Compound  Symmetry  System  Functional  Remark  Result
Zn2C  Fm-3m  -  LDA  -  volume 10.8 Å3/atom
HfSSe  -  ultrathin sheet, two monolayers in the same orientation, selenium above hafnium  PBE0@PBE  doubtful  IP 6.56 eV
Cd6Zr  Fm-3m  -  PET-MAD-S 1.6 (machine-learned potential)  -  E_f 0.02 eV per atom
Pt2Sc3  P-3m1  -  LDA  -  DOS near EF (about ±0.4 eV) 0.629 states/eV per atom
BiHgSr  P63mc  -  PBEsol  -  DOS near EF (about ±0.4 eV) 0.476 states/eV per atom; second-order elastic constant C11 53.05 GPa; second-order elastic constant C12 69.27 GPa; second-order elastic constant C13 19.09 GPa; second-order elastic constant C33 35.15 GPa; second-order elastic constant C44 18.36 GPa
CrVMoTaC2  Pm  superlattice with a 1 + 1 repeat  PBEsol  -  volume 11.5 Å3/atom
BiGa2CoLa  P4/mmm  -  vdW-DF  -  bulk modulus B 52 GPa
Co2PtPdCu2  P-4m2  -  LDA  doubtful: it includes the strain energy of another functional's geometry  E_f 0.66 eV per atom